DFT-r2SCAN run on Ca3RuO6 [#14] finished: N_3d(EF) of Ca in states/(eV·Ca atom) = 0.046, N_4d(EF) of Ru in states/(eV·Ru atom) = 1.44, N_2p(EF) of O in states/(eV·O atom) = 0.35
r²SCAN+rVV10 run on C18H18BNO [#2] finished: mean Bader basin volume V_Bader of C = 10.4 Å³, mean Bader basin volume V_Bader of H = 6.7 Å³, mean Bader basin volume V_Bader of B = 2.3 Å³, mean Bader basin volume V_Bader of O = 14.5 Å³, mean Bader basin volume V_Bader of N = 11.9 Å³
r²SCAN+U run on Rb2AgCuF6 [#225] finished: largest on-site spin moment (sphere-integrated) = 1.03 Bohr magnetons
r²SCAN shifted to the HSE06 gap run on Gd3AlVS7 [#173] finished: refractive index extrapolated to infinite wavelength = 2.50, high-frequency relative permittivity = 6.27, n(589 nm) = 2.66, double refraction at long wavelengths = 0.026, optical anisotropy Δn (589 nm) = 0.050, absorption threshold for vertical transitions at α = 1 μm⁻¹ = 2.58 eV
DFT-r2SCAN run on KAsH2 [Pmmn] finished: electron occupation of the 1s subshell per hydrogen atom = 1.0, VBM-referenced center of mass of the occupied H 1s partial DOS = -6.24 eV
DFT-r2SCAN run on orthorhombic Dy2TiO5 finished: Vzz(Ti) = -4.81 ×10²¹ V/m², η of the EFG at Ti = 0.03, magnitude of CQ(Ti) = 28.7 MHz, highest nuclear quadrupole resonance frequency of titanium = 6.15 MHz
DFT-r2SCAN run on Ba3Sr9Al4O16F4 [#89] finished: calculated Eg (direct) = 5.25 eV
r²SCAN+rVV10 run on CrV3S8 [#187] finished: elastic stiffness C11 = 190 GPa, elastic stiffness C12 = 59.2 GPa, elastic stiffness C13 = 11.6 GPa, elastic stiffness C33 = 38.8 GPa, elastic stiffness C44 = 11.2 GPa